Calculated properties

At the PBEsol + dilute-defect thermodynamics with r²SCAN vibrations level, a vacant Si site in orthorhombic NiSi (nickel monosilicide) [Pnma, orthorhombic] (remark: the same calculation in r2SCAN missed its lab check on diffusion in compounds) shows a log10 ceq (per lattice site) at 400 °C, stoichiometric composition of -12.2, a log10 of the equilibrium defect concentration per lattice site at 400 °C with 0.2 at.% excess Ni of -7.0 and a log10 of the equilibrium defect concentration per lattice site at 400 °C with 0.2 at.% excess Si of -18.3.
At the r²SCAN + dilute-defect thermodynamics with r²SCAN vibrations level, a vacant Lu site in cubic Al3Lu [Pm-3m, cubic] (remark: this method missed its lab check on diffusion in compounds) shows a log10 ceq (per lattice site) at 400 °C, stoichiometric composition of -10.1, a log10 of the equilibrium defect concentration per lattice site at 400 °C with 0.2 at.% excess Al of -3.0 and a log10 of the equilibrium defect concentration per lattice site at 400 °C with 0.2 at.% excess Lu of -19.1.
According to PBEsol + dilute-defect thermodynamics with r²SCAN vibrations, a vacant Si site in cubic RuSi (ruthenium monosilicide) [Pm-3m, cubic] (remark: the same calculation in r2SCAN missed its lab check on diffusion in compounds) has a log10 ceq (per lattice site) at 400 °C, stoichiometric composition of -5.7, a log10 of the equilibrium defect concentration per lattice site at 400 °C with 0.2 at.% excess Ru of -2.4 and a log10 of the equilibrium defect concentration per lattice site at 400 °C with 0.2 at.% excess Si of -8.9.
At the RPBE + dilute-defect thermodynamics with r²SCAN vibrations level, the Ni self-interstitial in orthorhombic Al3Ni [Pnma, orthorhombic] (most stable open-site configuration found, dumbbells excluded) (remark: not checked against measurements) shows a log10 ceq (per lattice site) at 400 °C, stoichiometric composition of -7.9, a log10 of the equilibrium defect concentration per lattice site at 400 °C with 0.2 at.% excess Al of -11.9 and a log10 of the equilibrium defect concentration per lattice site at 400 °C with 0.2 at.% excess Ni of -4.8.
At the r²SCAN + dilute-defect thermodynamics with r²SCAN vibrations level, antisite Al on the Re sublattice in tetragonal Re2Al [I4/mmm, tetragonal] (remark: not checked against measurements) shows a log10 ceq (per lattice site) at 400 °C, stoichiometric composition of -10.0, a log10 of the equilibrium defect concentration per lattice site at 400 °C with 0.2 at.% excess Al of -2.7 and a log10 of the equilibrium defect concentration per lattice site at 400 °C with 0.2 at.% excess Re of -17.2.
At the r²SCAN + dilute-defect thermodynamics with r²SCAN vibrations level, antisite–interstitial pair (Ca_Al + Al_i) in cubic Al2Ca [Fd-3m, cubic] (lowest-energy structure identified) (remark: not checked against measurements) shows a log10 ceq (per lattice site) at 400 °C, stoichiometric composition of -27.1, a log10 of the equilibrium defect concentration per lattice site at 400 °C with 0.2 at.% excess Al of -31.7 and a log10 of the equilibrium defect concentration per lattice site at 400 °C with 0.2 at.% excess Ca of -20.7.
At the PBEsol + dilute-defect thermodynamics with r²SCAN vibrations level, a vacant Ru site in orthorhombic Ru2Si [Pnma, orthorhombic] (Wyckoff multiplicity 4, site symmetry .m., lowest-energy configuration found) (remark: the same calculation in r2SCAN missed its lab check on diffusion in compounds) shows a log10 ceq (per lattice site) at 400 °C, stoichiometric composition of -11.9, a log10 of the equilibrium defect concentration per lattice site at 400 °C with 0.2 at.% excess Ru of -13.4 and a log10 of the equilibrium defect concentration per lattice site at 400 °C with 0.2 at.% excess Si of -10.3.
At the PBEsol + dilute-defect thermodynamics with r²SCAN vibrations level, Pd on Al's site in PdAl [P213] (remark: not checked against measurements) shows a log10 ceq (per lattice site) at 400 °C, stoichiometric composition of -11.0, a log10 of the equilibrium defect concentration per lattice site at 400 °C with 0.2 at.% excess Al of -19.4 and a log10 of the equilibrium defect concentration per lattice site at 400 °C with 0.2 at.% excess Pd of -2.7.
According to PBEsol + dilute-defect thermodynamics with r²SCAN vibrations, a vacant Mo site in cubic Mo3Si (trimolybdenum silicide) [Pm-3n, cubic] (remark: the same calculation in r2SCAN missed its lab check on diffusion in compounds) has a log10 ceq (per lattice site) at 400 °C, stoichiometric composition of -15.2, a log10 of the equilibrium defect concentration per lattice site at 400 °C with 0.2 at.% excess Mo of -17.5 and a log10 of the equilibrium defect concentration per lattice site at 400 °C with 0.2 at.% excess Si of -12.9.
According to r²SCAN + dilute-defect thermodynamics with r²SCAN vibrations, antisite–interstitial pair (La_Al + Al_i) in cubic Al2La [Fd-3m, cubic] (lowest-energy structure identified) (remark: not checked against measurements) has a log10 ceq (per lattice site) at 400 °C, stoichiometric composition of -29.9, a log10 of the equilibrium defect concentration per lattice site at 400 °C with 0.2 at.% excess Al of -36.0 and a log10 of the equilibrium defect concentration per lattice site at 400 °C with 0.2 at.% excess La of -21.6.
According to RPBE + dilute-defect thermodynamics with r²SCAN vibrations, interstitial Si in Pt2Si [I4/mmm] (in an open site, not as a dumbbell, lowest such form found) (remark: not checked against measurements) has a log10 ceq (per lattice site) at 400 °C, stoichiometric composition of -18.7, a log10 of the equilibrium defect concentration per lattice site at 400 °C with 0.2 at.% excess Pt of -24.6 and a log10 of the equilibrium defect concentration per lattice site at 400 °C with 0.2 at.% excess Si of -8.0.
At the PBEsol + dilute-defect thermodynamics with r²SCAN vibrations level, Mo on Al's site in Mo3Al [Pm-3n] (remark: not checked against measurements) shows a log10 ceq (per lattice site) at 400 °C, stoichiometric composition of -9.2, a log10 of the equilibrium defect concentration per lattice site at 400 °C with 0.2 at.% excess Al of -15.8 and a log10 of the equilibrium defect concentration per lattice site at 400 °C with 0.2 at.% excess Mo of -2.7.
According to RPBE + dilute-defect thermodynamics with r²SCAN vibrations, interstitial Pd in Pd2Al3 [P-3m1] (in an open site, not as a dumbbell, lowest such form found) (remark: not checked against measurements) has a log10 ceq (per lattice site) at 400 °C, stoichiometric composition of -3.2, a log10 of the equilibrium defect concentration per lattice site at 400 °C with 0.2 at.% excess Al of -3.7 and a log10 of the equilibrium defect concentration per lattice site at 400 °C with 0.2 at.% excess Pd of -2.5.
According to PBEsol + dilute-defect thermodynamics with r²SCAN vibrations, antisite Os on the Al sublattice in tetragonal Os2Al3 [I4/mmm, tetragonal] (site symmetry 4mm, multiplicity 4) (remark: not checked against measurements; uses lower magnetic states in which it wasn't relaxed) has a log10 ceq (per lattice site) at 400 °C, stoichiometric composition of -14.6, a log10 of the equilibrium defect concentration per lattice site at 400 °C with 0.2 at.% excess Al of -22.9 and a log10 of the equilibrium defect concentration per lattice site at 400 °C with 0.2 at.% excess Os of -6.2.
According to RPBE + dilute-defect thermodynamics with r²SCAN vibrations, a vacant Al site in cubic Al2Sc [Fd-3m, cubic] (remark: the same calculation in r2SCAN missed its lab check on diffusion in compounds) has a log10 ceq (per lattice site) at 400 °C, stoichiometric composition of -9.6, a log10 of the equilibrium defect concentration per lattice site at 400 °C with 0.2 at.% excess Al of -11.7 and a log10 of the equilibrium defect concentration per lattice site at 400 °C with 0.2 at.% excess Sc of -7.4.
At the PBEsol + dilute-defect thermodynamics with r²SCAN vibrations level, antisite W on the Si sublattice in tetragonal W5Si3 (pentatungsten trisilicide) [I4/mcm, tetragonal] (4-fold site with point symmetry 422) (remark: not checked against measurements) shows a log10 ceq (per lattice site) at 400 °C, stoichiometric composition of -13.2, a log10 of the equilibrium defect concentration per lattice site at 400 °C with 0.2 at.% excess Si of -19.1 and a log10 of the equilibrium defect concentration per lattice site at 400 °C with 0.2 at.% excess W of -10.2.